[r²SCAN+rVV10] monoclinic Cd₃GaSb₃ (space group P2₁/c): formation energy = -0.05 eV per atom
[HSEsol] orthorhombic RbNa₂As (space group Pmmn): volume = 30.9 Å³ per atom
[r²SCAN+D4] monoclinic iodine pentoxide (space group Pc): density = 5.04 g/cm³ [experiment: I2O5 (P21/c): density 5.08 g/cm³]
[r²SCAN] Ta4W2C3N3 (space group R-3m): volume = 10.7 Å³ per atom
[r²SCAN+D4] Ge2SbAsTe5 (space group P3m1): net magnetic moment = 0.00 μB per atom
[r²SCAN+D4] monoclinic arsenic triselenide (space group P2₁/c): density = 4.83 g/cm³, energy above competing phases = -32 meV/atom [experiment: density 4.85 g/cm³ (monoclinic, single crystal, 293 K)]
[r²SCAN+U] monoclinic LiMo₂O₄ (space group P2/m): formation energy = -1.94 eV per atom
[HSE06] Ba3MgS4 (space group I-43m): calculated band gap = 3.35 eV